First-principles data

4H-tin(IV) sulfide (P63mc) by r2SCAN+rVV10 shifted to the HSE06 gap → calculated absorption onset energy minus bandgap 0.58 eV, energy at which direct absorption first reaches 10 per micrometre 3.10 eV, direct optical absorption coefficient α at λ = 589 nm 0.00 per μm, theoretical maximum power conversion efficiency of a 0.5 μm thick solar cell from direct absorption 7.5 %